Computed values

crystal & space group & case & functional & result \\
\hline
Sc4AgCu & P4/mmm & Cd substituting for Cu, 1 in 4 & HSE06 & electronic DOS in a window of about ±0.4 eV centered on the Fermi energy 0.725 states/eV per atom; near-EF spin polarization 4.73 %; largest single-site spin moment (m_max) 0.528 Bohr magnetons \\
Nb3Au2 & I4/mmm & - & HSE06 & electronic DOS in a window of about ±0.2 eV centered on the Fermi energy 0.517 states/eV per atom \\